| compound | space group | system | theory | remark | result |
|---|---|---|---|---|---|
| amorphous-phase InGaZnO4 | - | hydroxyl's H at interstitial H (charge -1; with two electrons trapped on metals) | r2SCAN meta-GGA | such values missed their lab check, which had only other elements; a learned potential made the glass; some sites may ionize in a larger cell; some sites aren't minima in HSE06; most sites include a lasting rearrangement of the glass; most sites are probably less stable than at charge +1 | mean abs(C_Q) for ²H over the 14 sites whose O is coordinated to 1 In + 2 Zn 0.257 MHz |
| splitting of adsorbed Ta(NH)Cl4 into adsorbed Ta(NH)Cl3 and one chlorine adatom on the nitrogen-terminated (10-11) plane of epsilon-phase TaN | - | - | r2SCAN+rVV10//rev-vdW-DF2 | this method puts whole depositions too far uphill; a bond is so stretched that an adsorbate may be little more than its pieces | ΔE_rxn (species adsorbed separately) -1.37 eV |
| bare Cu(111) | - | reaction Ta(NMe2)5 → Ta(NMe2)4* + NMe2* (Ta(NMe2)5 = pentakis(dimethylamido)tantalum), 0.88 nm² cell | optB88-vdW//r2SCAN+rVV10 | r2SCAN+rVV10 missed its lab check on barriers; crowded by its periodic images | activation barrier relative to the adsorbed state 1.41 eV; transition-state level, with the zero of energy at the separated reactants 0.07 eV |
| the gas-phase dissociation SnEt4 → SnEt3 + C2H5 | - | - | B2GP-PLYP-D3(BJ)//ωB97X-D3(BJ) | not checked against measurements | bond dissociation energy D_0 2.73 eV |
| ordered Hf0.5Zr0.5O2 | Pc | In_i diffusion, an ordered alloy, path: the lowest for long-range travel along one line, charge +1 | DFT (PBEsol) | a rival form or path lies close; not checked against measurements | migration volume ΔVm = ∂Em/∂P 4.9 Å^3; biaxial strain sensitivity of the activation energy for migration, (001) plane, tension positive -190 meV/%; strain coefficient of the migration energy under uniaxial tension along [100] -150 meV/% |
| amorphous In-Ga-Zn oxide (In:Ga:Zn = 3:2:1) | - | Ga atom (neighbours O at 1.82, 1.85, 1.85 and 1.86 Å; nearest metal Ga at 2.90 Å; 2.41 Å from the defect) at interstitial H (charge +1; as a hydroxyl; nearest metals Ga at 2.4 Å, Zn at 2.5 Å, Ga at 3.1 Å, In at 3.2 Å and Zn at 3.7 Å) | LAK ΔSCF on r2SCAN geometries | not checked against measurements; a learned potential made the glass; without the cell's charged background, about 0.2 eV higher per unit of positive charge | ΔEB(Ga 2p) with respect to the pristine-film Ga average 0.37 eV |
| hydrogen adatom layer on the aluminum-terminated RuAl(100) surface | - | A = 1.07 nm² | rev-vdW-DF2 | - | Φ at 0.9 adsorbates per nm² 3.79 eV; Bader net charge per adsorbed species (mean) at 0.9/nm² -0.77 e; Φ at 13.0 adsorbates per nm² 5.17 eV; Bader net charge per adsorbed species (mean) at 13.0/nm² -0.55 e; Φ at 16.7 adsorbates per nm² 5.74 eV; Bader net charge per adsorbed species (mean) at 16.7/nm² -0.54 e |
| amorphous In-Ga oxide (In:Ga = 3:1) | - | In atom (bonded to 6 O; 2.59 Å from the defect) at interstitial H (charge -1; as a hydroxyl; nearest metals In at 2.6 Å, Ga at 2.6 Å, In at 2.8 Å, In at 2.8 Å and In at 3.1 Å) | r2SCAN meta-GGA | such values missed their lab check, which had only other elements; a learned potential made the glass; it may ionize in a larger cell; metals trap two of the electrons, and in HSE06 such forms are almost never as stable as charge +1; includes a lasting rearrangement of the glass | ¹¹⁵In NMR quadrupolar coupling parameter C_Q -215 MHz; quadrupolar asymmetry 0.32 |
| surface-chlorinated monoclinic HfO2(-111) (Cl coverage: 9.2 atoms/nm²) | - | reaction Hf(NH3)2* + 4 Cl* → Hf vacancy + HfCl4(NH3)2(g) at a top Hf atom (originally bonded to 4 O and 3 Cl), cell area 1.31 nm² | RPBE//r2SCAN+rVV10 | not checked against measurements; includes the strain of a crowded layer; may include a rearrangement of the surface | E_des of the etch product -0.08 eV |
| amorphous GaZnO_x (Ga/Zn = 5/1) | - | O atom (bonded to 3 Ga; to 2 Ga without the defect; 2.45 Å from the defect) at an O vacancy holding one H (charge +1; as H on metal; the missing O was bonded to 3 Ga; nearest metals Ga at 1.8 Å, Ga at 2.2 Å, Ga at 2.4 Å, Ga at 3.3 Å and Ga at 3.5 Å) | HSE06 on r2SCAN geometries | such values missed their lab check; a learned potential made the glass | electric quadrupole coupling constant C_Q of the O-17 nucleus 5.17 MHz |
| diamond-cubic Ge | Fd-3m | Re on Ge's site, net spin 1 μB at charge 0 and 0 μB at charge -1 | HISS | this method missed its lab check | (0/−1) level relative to the valence band maximum 0.33 eV; (0/−1) level's depth below the conduction band minimum 0.74 eV |
| amorphous SiO2 surface with an OH density of 4.1 nm⁻² | - | reaction O-H* + Ru(PhEt)(Et-chd) → O-Ru(PhEt)(Et-chd·H)* (Ru(PhEt)(Et-chd) = (1-ethyl-1,4-cyclohexadiene)(ethylbenzene)ruthenium) at a full inhibitor layer of butylphosphonic acid (bound by BuPO3H2 + OH* → PC4H10O3* + H2O; 3.4 per nm²), supercell area of 1.45 nm² | optB88-vdW//r2SCAN+rVV10 | not checked against measurements; a structure isn't fully relaxed; from a constrained structure, not a true saddle; one patch of a glass that a learned potential made; the slab has a lower form | transition-state level, with the zero of energy at the separated reactants 5.18 eV; activation barrier relative to the adsorbed state 6.42 eV; inhibitor-induced shift in transition-state energy (inhibited minus uninhibited surface, each at its best site) 6.35 eV |